Simulation summary

Si3GeS4 (C2) by DFT (LDA) (remark: doubtful: it includes the strain energy of another functional's geometry) -> mixing energy relative to SiS and GeS in the Imma structure 1.471 meV atom⁻¹